First-principles data

Compound; Symmetry; System; Theory; Remark; Result
rhombohedral HfZrN2Cl2; R3m, rhombohedral; 2D sheet, 2 layers; optB88-vdW; doubtful; ionization potential 6.86 eV
zinc orthosilicate phase II; -; neutral Zn vacancy (VZn), 28-atom cell, from the pure elements; AM05; doubtful: it includes the strain energy of another functional's geometry; energy of formation 6.47 eV